Calculations on PbCs₄Ge₃ [P4̄3n] (temperature: 300) with r2SCAN yield a lattice thermal conductivity in its best direction at 300 K by the Boltzmann equation in r2SCAN of 0.21 W/(m K), a mean lattice thermal conductivity with one isotope of each element at 300 K by the Boltzmann equation in r2SCAN of 0.21 W/(m K), a share of the heat-carrying phonons' scattering that is by four-phonon collisions at 300 K by the Boltzmann equation in r2SCAN of 8.2 %, a free path beyond which half of the heat is carried at 300 K by the Boltzmann equation in r2SCAN of 19.3 nm, a lattice thermal conductivity along a at 300 K by the Boltzmann equation in r2SCAN of 0.21 W/(m K) and a lattice thermal conductivity along b at 300 K by the Boltzmann equation in r2SCAN of 0.21 W/(m K).
Calculations on Mo₃W₄Te₆S₈ [R3] with r2SCAN+rVV10 yield a lattice thermal conductivity in its best direction at 300 K by the Boltzmann equation in r2SCAN of 23.57 W/(m K).
With r2SCAN, we obtain for MoGeSi [P3₂12] (temperature: 300) a lattice thermal conductivity in its best direction at 300 K by the Boltzmann equation in r2SCAN of 12.02 W/(m K), a mean lattice thermal conductivity with one isotope of each element at 300 K by the Boltzmann equation in r2SCAN of 10.31 W/(m K), a share of the heat-carrying phonons' scattering that is by four-phonon collisions at 300 K by the Boltzmann equation in r2SCAN of 2.8 %, a free path beyond which half of the heat is carried at 300 K by the Boltzmann equation in r2SCAN of 47.9 nm, a lattice thermal conductivity along a at 300 K by the Boltzmann equation in r2SCAN of 8.55 W/(m K) and a lattice thermal conductivity along b at 300 K by the Boltzmann equation in r2SCAN of 8.55 W/(m K).
With r2SCAN, we obtain for Al₂BeO₄ [R3̄] (temperature: 300) a lattice thermal conductivity in its best direction at 300 K by the Boltzmann equation in r2SCAN of 49.80 W/(m K), a mean lattice thermal conductivity with one isotope of each element at 300 K by the Boltzmann equation in r2SCAN of 36.82 W/(m K), a share of the heat-carrying phonons' scattering that is by four-phonon collisions at 300 K by the Boltzmann equation in r2SCAN of 3.6 %, a free path beyond which half of the heat is carried at 300 K by the Boltzmann equation in r2SCAN of 137.1 nm, a lattice thermal conductivity along a at 300 K by the Boltzmann equation in r2SCAN of 30.20 W/(m K) and a lattice thermal conductivity along b at 300 K by the Boltzmann equation in r2SCAN of 30.20 W/(m K). Experiment gives Al2BeO4 (alexandrite, Pnma) a thermal conductivity of 0.23 W/(cm K) (300 K).
Calculations on IrPTe [P2₁3] (temperature: 300) with r2SCAN yield a lattice thermal conductivity in its best direction at 300 K by the Boltzmann equation in r2SCAN of 36.32 W/(m K), a mean lattice thermal conductivity with one isotope of each element at 300 K by the Boltzmann equation in r2SCAN of 39.09 W/(m K), a share of the heat-carrying phonons' scattering that is by four-phonon collisions in r2SCAN at 300 K of 4 %, a free path beyond which half of the heat is carried at 300 K by the Boltzmann equation in r2SCAN of 166.5 nm, a lattice thermal conductivity along a at 300 K by the Boltzmann equation in r2SCAN of 36.32 W/(m K) and a lattice thermal conductivity along b at 300 K by the Boltzmann equation in r2SCAN of 36.32 W/(m K).
Calculations on AlBeAsTe [Pmn2₁] with r2SCAN yield a lattice thermal conductivity in its best direction at 300 K by the Boltzmann equation in r2SCAN of 49.47 W/(m K).
Calculations on ordered Ge₀.₂₅Si₀.₇₅C [Pmn2₁] (temperature: 300) with r2SCAN yield a lattice thermal conductivity in its best direction at 300 K by the Boltzmann equation in r2SCAN of 206.96 W/(m K), a mean lattice thermal conductivity with one isotope of each element at 300 K by the Boltzmann equation in r2SCAN of 237.31 W/(m K), a share of the heat-carrying phonons' scattering that is by four-phonon collisions at 300 K by the Boltzmann equation in r2SCAN of 1.0 %, a free path beyond which half of the heat is carried at 300 K by the Boltzmann equation in r2SCAN of 1015.4 nm, a lattice thermal conductivity along a at 300 K by the Boltzmann equation in r2SCAN of 202.40 W/(m K) and a lattice thermal conductivity along b at 300 K by the Boltzmann equation in r2SCAN of 188.36 W/(m K).
With r2SCAN, we obtain for Ag2ZnSiTe4 [I-4] (temperature: 300) a lattice thermal conductivity in its best direction at 300 K by the Boltzmann equation in r2SCAN of 1.25 W/(m K), a mean lattice thermal conductivity with one isotope of each element at 300 K by the Boltzmann equation in r2SCAN of 1.26 W/(m K), a share of the heat-carrying phonons' scattering that is by four-phonon collisions at 300 K by the Boltzmann equation in r2SCAN of 22.5 %, a free path beyond which half of the heat is carried at 300 K by the Boltzmann equation in r2SCAN of 63.9 nm, a lattice thermal conductivity along a at 300 K by the Boltzmann equation in r2SCAN of 1.25 W/(m K) and a lattice thermal conductivity along b at 300 K by the Boltzmann equation in r2SCAN of 1.25 W/(m K).
With r2SCAN+rVV10, we obtain for CdTe2 [Pa-3] (temperature: 300) a lattice thermal conductivity in its best direction at 300 K by the Boltzmann equation in r2SCAN of 0.79 W/(m K), a mean lattice thermal conductivity with one isotope of each element at 300 K by the Boltzmann equation in r2SCAN of 0.79 W/(m K), a share of the heat-carrying phonons' scattering that is by four-phonon collisions at 300 K by the Boltzmann equation in r2SCAN of 13.4 %, a free path beyond which half of the heat is carried at 300 K by the Boltzmann equation in r2SCAN of 16.8 nm, a lattice thermal conductivity along a at 300 K by the Boltzmann equation in r2SCAN of 0.79 W/(m K) and a lattice thermal conductivity along b at 300 K by the Boltzmann equation in r2SCAN of 0.79 W/(m K).
Calculations on SnCs₅As₂P [P2₁/c] with r2SCAN+rVV10 yield a lattice thermal conductivity in its best direction at 300 K by the Boltzmann equation in r2SCAN of 0.35 W/(m K).
Calculations on In₂TlRbSe₄ [I422] (temperature: 300) with r2SCAN+rVV10 yield a lattice thermal conductivity in its best direction at 300 K by the Boltzmann equation in r2SCAN of 1.12 W/(m K), a mean lattice thermal conductivity with one isotope of each element at 300 K by the Boltzmann equation in r2SCAN of 0.58 W/(m K), a share of the heat-carrying phonons' scattering that is by four-phonon collisions at 300 K by the Boltzmann equation in r2SCAN of 32.0 %, a free path beyond which half of the heat is carried at 300 K by the Boltzmann equation in r2SCAN of 2.4 nm, a lattice thermal conductivity along a at 300 K by the Boltzmann equation in r2SCAN of 0.31 W/(m K) and a lattice thermal conductivity along b at 300 K by the Boltzmann equation in r2SCAN of 0.31 W/(m K).
With r2SCAN+rVV10, we obtain for PtPdBe₆Te₈ [Pmm2] (temperature: 300) a lattice thermal conductivity in its best direction at 300 K by the Boltzmann equation in r2SCAN of 25.61 W/(m K), a mean lattice thermal conductivity with one isotope of each element at 300 K by the Boltzmann equation in r2SCAN of 22.24 W/(m K), a share of the heat-carrying phonons' scattering that is by four-phonon collisions at 300 K by the Boltzmann equation in r2SCAN of 7.9 %, a free path beyond which half of the heat is carried at 300 K by the Boltzmann equation in r2SCAN of 81.1 nm, a lattice thermal conductivity along a at 300 K by the Boltzmann equation in r2SCAN of 25.61 W/(m K) and a lattice thermal conductivity along b at 300 K by the Boltzmann equation in r2SCAN of 24.57 W/(m K).